Calculated properties

At the r2SCAN level, FrTaAs₂O₈ in C2/m, No. 12 shows an energy of formation of -2.00 eV per atom.

According to r2SCAN+U, PuRb₂I₄Cl₂ in C2/m, No. 12 has an energy of formation of -1.67 eV per atom.

According to r2SCAN, SnInMg₄ in P4/mmm, No. 123 has an energy of formation of -0.16 eV per atom.

According to r2SCAN, Ga₂Au₄ScY in R3̄m, No. 166 has an energy of formation of -0.66 eV per atom.

At the r2SCAN level, SrPtZn in P63/mmc shows an energy of formation of -0.78 eV per atom.

According to r2SCAN, Zr₄InS₈ in F4̄3m, No. 216 has an energy of formation of -1.61 eV per atom.

At the r2SCAN+rVV10 level, CePb₃Tl₂Se₆ in C2/m, No. 12 shows an energy of formation of -0.91 eV per atom.

According to r2SCAN, Nb3Ga2N in P4132 has an energy of formation of -0.74 eV per atom.

According to r2SCAN+rVV10, C₂₀H₁₆F₈I₄O₄ in P1̄, No. 2 has an energy of formation of -0.41 eV per atom.

According to r2SCAN+U+rVV10, WTl₃I₂Cl₆ in P1̄, No. 2 has an energy of formation of -0.88 eV per atom.

According to r2SCAN+rVV10, PuRbCsBr₆ in P3̄1c, No. 163 has an energy of formation of -1.79 eV per atom.

According to r2SCAN+rVV10, Au₂CeCl₆ in C2/c, No. 15 has an energy of formation of -1.34 eV per atom.

According to r2SCAN, LaCmZr₂O₇ in Imma, No. 74 has an energy of formation of -3.73 eV per atom.

At the r2SCAN level, SnIr3Te5 in P2/m shows an energy of formation of -0.35 eV per atom.

At the r2SCAN level, Ga₅Rh in Cmcm, No. 63 shows an energy of formation of -0.28 eV per atom.

According to r2SCAN, Zn₄Ni₄Ca₃ in I4̄3m, No. 217 has an energy of formation of -0.26 eV per atom.